DFT results

CCSD(T) (Psi4, basis: def2-TZVPD) predicts that the BCl + H3C–SiH3 insertion reaction has a singlet–triplet separation of the inserting reagent of 241.91 kJ mol⁻¹.
CCSD(T) (PySCF, basis: cc-pV(T+d)Z) gives the Sb(NH2) + H3Si–SiH3 insertion reaction a singlet–triplet separation of the inserting reagent of -48.81 kJ mol⁻¹.
MP2 (PySCF, basis: jun-cc-pV(Q+d)Z) gives the insertion of InCl into H3Si-SiH3 a singlet–triplet separation of the inserting reagent of 347.29 kJ mol⁻¹.
MP2 (PySCF, basis: jun-cc-pV(Q+d)Z) gives the Al(NH2) + H3Si–SiH3 insertion reaction a singlet–triplet separation of the inserting reagent of 229.58 kJ mol⁻¹.
CCSD(T) (Psi4, basis: cc-pV(T+d)Z) gives the Ga(CH3) + H3Si–SiH3 insertion reaction a singlet–triplet separation of the inserting reagent of 216.87 kJ mol⁻¹.
MP2 (PySCF, basis: jun-cc-pV(Q+d)Z) predicts that the GeH(NH2) + H3C–SiH3 insertion reaction has a singlet–triplet separation of the inserting reagent of 193.05 kJ mol⁻¹.
CCSD(T) (PySCF, basis: jul-cc-pV(5+d)Z) gives the SiH2 + H3Si–SiH3 insertion reaction a singlet–triplet separation of the inserting reagent of 86.40 kJ mol⁻¹.
ωB97M-V (Psi4) predicts that the CCl2 + H3Si–SiH3 insertion reaction has a singlet–triplet separation of the inserting reagent of 90.74 kJ mol⁻¹.
CCSD(T) (Psi4, basis: cc-pV(T+d)Z) predicts that the GaCl + H3Si–SiH3 insertion reaction has a singlet–triplet separation of the inserting reagent of 349.22 kJ mol⁻¹.